DFT results

Sc5AsSe4 in Immm, neutral Se vacancy; r2SCAN; net magnetic moment of the vacancy supercell relative to the pristine supercell: 0.00 μB
BaPbHf2O6 in R3; r2SCAN; density ρ: 9.18 g/cc; energy above the convex hull of competing phases: 14 meV atom⁻¹; cohesive energy (E<sub>coh</sub>): 6.68 eV/atom
trigonal Zn<sub>3</sub>ScN<sub>3</sub>(0001) in P-3m1, no. 164; r2SCAN; electron work function: 4.47 eV
monoclinic KCa<sub>6</sub>O<sub>6</sub>(O<sub>2</sub>) in P2<sub>1</sub>/c, no. 14; r2SCAN; Wulff-averaged surface energy: 0.27 J/m2; relative area of the most exposed facet family in the Wulff construction: 69 %; flatness of the crystal's equilibrium form: 4.46; elongation of the equilibrium crystal shape: 1.03; particle sphericity from the Wulff construction: 0.62; formation energy E<sub>f</sub> of 5 nm NPs: -2.662 eV/atom